Calculated properties

Ta(O2)2(OH)3²⁻ ion in water solution, distorted pentagonal bipyramidal, singlet, ligand bound by 4 O; ligand, in any protonation state: peroxide by ωB97M-V/SMD//B3LYP-D4 with no outer waters → Ta partial atomic charge (IAO) 1.90 e, IAO fragment charge averaged over the O2 ligands -1.14 e, IAO charge per coordinated OH group (avg.) -0.54 e, most positive H atomic charge (IAO) 0.392 e